4H-SiC (space group P6₃mc) in which Al replaces 2.78% of the Si atoms (1.3×10²¹ cm⁻³), periodically repeated neutral dopants, h site coordinated by 4 C, r2SCAN lattice constants of the pristine host, site symmetry 3m, no SOC
functional: HSE06 on r²SCAN geometries
remark: not checked against measurements; another form is close in energy, and other methods may prefer it
depth of E_F below the valence-band edge for rigid undoped-host bands with the same hole count: 0.204 eV
density of states at the Fermi energy for a rigid-band model of the pristine host with equal hole density: 9.9e+21 per eV per cm³

Li/Ta co-substituted wurtzite AlN with cation-site fractions of 8.33% Li and 8.33% Ta, zero stress, one Al40Li4Ta4N48 special quasirandom structure (SQS), single-domain
functional: hybrid DFT (HSE06)
remark: the same calculation in r2SCAN+rVV10 missed its lab check
33 component of the piezoelectric strain tensor d: 13.3 pm/V
31 component of the piezoelectric strain tensor d: -4.4 pm/V
15 component of the piezoelectric strain tensor d: -2.3 pm/V
film piezoelectric modulus d33,f under substrate clamping, along c: 9.27 pm/V

Si(OEt)4 adsorbed on amorphous Al2O3 with 7.2 F per nm², intact molecule, surface coverage 0.45 nm^-2
functional: r²SCAN+rVV10
remark: one small patch, and a learned potential made the glass; the surface is metastable, as it has a lower form
adsorbate charge state from Bader charge analysis (net charge, electron gain negative): 0.05 e
vacuum level shift upon adsorption: -1.26 eV

germanium (space group Fd-3m) substitutionally doped with gallium to 6.8×10²⁰ atoms/cm³ (1.56 atomic percent), periodic charge-neutral doping, pristine r2SCAN lattice constants, SOC not included, using the L-valley conduction band edge
functional: LAK on r²SCAN geometries
remark: not checked against measurements
VBM energy of the doped crystal relative to the pristine VBM, after alignment at the host cores: 0.093 eV
spectral weight P_Km(k) of the valence band edge state: 98 %
proportion of the VBM wavefunction residing on Ga: 2.4 %
change in CBM energy due to doping, with the host atom cores as reference: 0.059 eV
unfolded spectral weight of the conduction band minimum: 98 %
Ga character at the bottom of the conduction band: 0.7 %

amorphous indium gallium zinc oxide with an atomic ratio of In:Ga:Zn = 2:1:1, O atom (bonded to 2 In, 1 Ga and 1 Zn; 3.78 Å from the defect) at interstitial H (charge +1; as a hydroxyl; nearest metals Ga at 2.3 Å, Zn at 2.5 Å, In at 2.7 Å, Ga at 2.7 Å and Zn at 2.8 Å)
functional: LAK on r²SCAN geometries
remark: such values missed their lab check; a learned potential made the glass
¹⁷O quadrupole coupling constant (C_Q): -2.80 MHz

α-cristobalite SiO2(101) with 4.9 single silanols per nm², band of the antisymmetric deformation of CH3 bonded to C (12 modes per cell) at the reacting site after the step O-H* + Mo(NtBu)2(NMe2)2 → O-Mo(NtBu)2(NMe2)* + HNMe2, 1.6 nm² cell
functional: DFT (PBEsol)
remark: such values missed their lab check in r2SCAN+rVV10; the product may have lower forms
intensity-weighted mean harmonic frequency: 1420 cm-1

AbA BcB CaC AbA BcB CaC AbA polytype of 7-layer WS2, stacking sequence read from the bottom up, capital letters denote anions
functional: optB86b-vdW
remark: not checked against measurements
mean on-site electrostatic potential of layer 2 with respect to that of layer 1 (layers labeled from the bottom): -49.6 mV
mean on-site electrostatic potential of layer 3 with respect to that of layer 2 (layers labeled from the bottom): -57.5 mV
mean on-site electrostatic potential of layer 4 with respect to that of layer 3 (layers labeled from the bottom): -57.7 mV
mean on-site electrostatic potential of layer 5 with respect to that of layer 4 (layers labeled from the bottom): -57.7 mV
mean on-site electrostatic potential of layer 6 with respect to that of layer 5 (layers labeled from the bottom): -57.7 mV
mean on-site electrostatic potential of layer 7 with respect to that of layer 6 (layers labeled from the bottom): -64.2 mV

pristine Ru(0001), tetrakis(dimethylamido)hafnium adsorbed on a full inhibitor layer of butanethiol (bound by BuSH → C4H9S* + ½ H2; 5.7 per nm²), less one molecule per cell,, 1.57 nm² surface unit cell
functional: optB88-vdW//r²SCAN+rVV10
remark: not checked against measurements
E_ads of the molecule (negative = bound): -0.93 eV

fcc Cu, He_i diffusion, path: the lowest for long-range travel
functional: RPBE
remark: the same calculation in PBEsol missed its lab check
migration volume (positive if pressure raises the barrier): -0.2 Å^3
rate of change of the diffusion barrier with equibiaxial tensile strain in the (111) plane, lowest value over orientations: -28 meV/%
rate of change of the diffusion barrier with equibiaxial tensile strain in the (111) plane, highest value over orientations: 12 meV/%
dE_m/dε (uniaxial stress ∥ [100], tensile ε > 0): 0 meV/%

dissociation of adsorbed CH3N(CH3)CHCHN(CH3)CH3 into adsorbed CH3N(CH2)CHCHN(CH3)CH3 and an adsorbed H atom on Ni-terminated δ-Ni2Si(100) (axes b < a < c)
functional: optB88-vdW//rev-vdW-DF2
remark: the same calculation in rev-vdW-DF2 missed its lab check
activation barrier relative to the adsorbed reactant: 0.86 eV
transition-state energy relative to the gas-phase reactant: -1.57 eV

bare Ir(111) surface, surface Ir atom (bonded to 9 Ir, and to Br of the adsorbate; 0.1 Å above the adsorbate-free surface's top heavy atom; one of 5 alike) beside reacted SiBr4 (split into Br2Si (on Ir) and 2 × Br (on Ir)), adsorbed at a surface density of 0.98 × 10¹⁴ per cm²
functional: r²SCAN+rVV10
remark: other products may be lower
length of the shortest iridium–iridium bond: 2.69 Å
maximum bond distance r_max(Ir–Ir): 2.80 Å
d(Ir–Br_ads): 2.62 Å

native oxide of tungsten, modeled as amorphous WO3 with 4.1 OH per nm², reaction O-H* + Hf(NMe2)4 → O-Hf(NMe2)3* + HNMe2 (Hf(NMe2)4 = tetrakis(dimethylamido)hafnium) at a full inhibitor layer of trimethoxy(propyl)silane (bound by Si(nPr)(OMe)3 + H* → SiC5H13O2* + CH4O; 2.0 per nm²), 1.46 nm² periodic slab, gas held at 10 Pa
functional: transition-state theory on HSE06-D3(BJ)//r²SCAN+rVV10
remark: not checked against measurements; from a constrained structure, not a true saddle; its electronic state is in doubt; one patch of a glass that a learned potential made; with estimated vibrations
activation energy for reaction out of the adsorbed state from the Arrhenius equation at 250 °C: 0.81 eV
base-10 logarithm of the unimolecular rate constant from the adsorbed state in s⁻¹ at 250 °C: 5.7
log10 of the reactive sticking coefficient at 250 °C: -14.0

Sb4 cluster adsorbed on clean AlN(10-10), lowest-energy isomer identified, without surface reaction
functional: HSE06+D3(BJ)//r²SCAN+rVV10
remark: the same calculation in r2SCAN+rVV10 missed its lab check
per-atom dissociation energy of the supported cluster into isolated adatoms: 0.97 eV
E_b = (E_slab + n E_atom − E_cluster/slab)/n: 3.50 eV
energy cost of dividing into two surface-bound clusters with 2 and 2 atoms: 0.78 eV

vapor-phase ligand metathesis of Hf(CH3O)4 with Si2H6 giving HfH(CH3O)3 and CH3OSiH2SiH3
functional: transition-state theory with Eckart tunneling on ωB97M-V//ωB97X-D3(BJ)
remark: not checked against measurements
log10 of the per-collision reaction probability at 100 °C in the high-pressure limit: -10.0
log10 of the per-collision reaction probability at 200 °C in the high-pressure limit: -8.6
log10 of the per-collision reaction probability at 300 °C in the high-pressure limit: -7.9
log10 of the per-collision reaction probability at 400 °C in the high-pressure limit: -7.3

the reaction Ta(CH3O)(NH)* → Ta(CH3OH)N* on N-terminated ε-TaN(10-11)
functional: RPBE//rev-vdW-DF2
activation barrier relative to the adsorbed reactant: 2.25 eV

the gas-phase dissociation SiH(NMe2) → SiH + NMe2
functional: B2GP-PLYP-D3(BJ)//ωB97X-D3(BJ)
remark: not checked against measurements
BDE(0 K): 4.07 eV

ZrO2(-111) (monoclinic, hydroxylated, bridging OH at 4.5 nm⁻²), Si atom (in Cl2HSi; bonded to H and 2 Cl, and to 2 O of the surface) of reacted SiHCl3 (split into Cl2HSi (on O and Zr) and Cl (on Zr)), adsorbed at a surface density of 0.75 × 10¹⁴ per cm²
functional: r²SCAN+rVV10
remark: other products may be lower
Si–H bond length: 1.50 Å
shortest Si-Cl bond distance: 2.15 Å
largest bonded Si–Cl distance: 2.21 Å
shortest adsorbate–surface Si–O distance: 1.75 Å
distance from Si to the farthest surface O atom bonded to it: 1.77 Å
height h above the top non-H atom of the adsorbate-free slab: 1.0 Å

borophosphosilicate glass with three B and two P to 14 Si (modelled as Si28B6P4O75), reaction B-O + NH3 → B-NH2 + H-O of one molecule with one B-O bond, at one 1.36 Å bond picked for a low product, with the attacked B bonded to 3 O, and the leaving O to 1 B and 1 Si at an angle of 149° to the bond
functional: PBE0-D3(BJ) on r²SCAN+rVV10 geometries
remark: not checked against measurements; the glass is a bond-switching model
encounter complex energy relative to the infinitely separated molecule and glass: -0.89 eV

amorphous Ta2O5 film surface with an areal OH density of 4.7/nm², reaction O-H* + HfCp2Me2 → O-Hf(C5H5)Me2* + CpH (HfCp2Me2 = bis(cyclopentadienyl)dimethylhafnium), 1.27 nm² surface unit cell
functional: r²SCAN+rVV10
remark: one patch of a glass that a learned potential made; the slab has a lower form
length of the new Hf-O bond in the product: 1.97 Å

amorphous indium gallium zinc oxide with an atomic ratio of In:Ga:Zn = 1:3:2, O atom (bonded to 1 In and 2 Ga at 1.84 to 2.17 Å), quenched structure 7, no defects
functional: r²SCAN with semicore states
remark: such values missed their lab check; a learned potential made the glass
¹⁷O quadrupole coupling constant (C_Q): 5.28 MHz

zinc-blende GeSi in F-43m, Ta on Ge's site, ordered model, charge -1, 2 unpaired electrons, no free-carrier scattering, 1e20 defects/cm³
functional: HSE06 (partly with r²SCAN force constants) + T-matrix and Boltzmann transport
remark: the same calculation in r2SCAN missed its lab check on dopants that give free carriers; leaves out scattering by the defect's spin or reorientation; from a small supercell, whose images affect the defect strongly; the real, disordered material conducts heat much less well
average rate of phonon scattering by defects at 0.5 THz from bond-stiffness changes alone: 0.033 ns⁻¹
average rate of phonon scattering by defects at 1 THz from bond-stiffness changes alone: 0.56 ns⁻¹
average rate of phonon scattering by defects at 1.5 THz from bond-stiffness changes alone: 3.3 ns⁻¹
average rate of phonon scattering by defects at 2 THz from bond-stiffness changes alone: 17 ns⁻¹
average rate of phonon scattering by defects at 3 THz from bond-stiffness changes alone: 130 ns⁻¹
average rate of phonon scattering by defects at 4 THz from bond-stiffness changes alone: 63 ns⁻¹

the reaction CH2OH* → HCHO* + H* on W(110)
functional: harmonic transition-state theory on optB88-vdW//rev-vdW-DF2
remark: the same calculation in rev-vdW-DF2 missed its lab check on barriers
log₁₀ of the forward rate constant k_f (s⁻¹) at 200 °C: 8.8
log₁₀ of the forward rate constant k_f (s⁻¹) at 300 °C: 9.6
log₁₀ of the forward rate constant k_f (s⁻¹) at 400 °C: 10.1
base-10 logarithm of the per-site reverse rate constant in s⁻¹ at 300 °C and unit coverages: -2.0

a free-standing (-111) film of 6 cation layers cut from monoclinic (P21/c) Hf0.5Zr0.5O2, Hf and Zr in alternate planes, bare, doped with 2 N for O and 1 O vacancy per 44 Å² cell, dopants in the middle layers
functional: r²SCAN+rVV10
remark: not checked against measurements
mean number of cations bound to N: 4
average N bond length: 2.130 Å
mean QTAIM charge of N: -1.69 e
shortest distance from O vacancy to N: 2.24 Å
shortest N–N distance: 3.70 Å
mean Δ(bond vector) far from dopants: 0.04 Å

neutral As atom interacting with a neutral Cs atom in vacuum, b = 0 trajectory on the lowest electronic state found, as a function of relative translational energy
functional: scalar-relativistic CCSD(T)
remark: not checked against measurements
classical turning point at 1 eV: 2.342 Å
classical turning point at 3 eV: 2.092 Å
classical turning point at 10 eV: 1.800 Å
classical turning point at 30 eV: 1.520 Å
classical turning point at 100 eV: 1.201 Å
classical turning point at 300 eV: 0.925 Å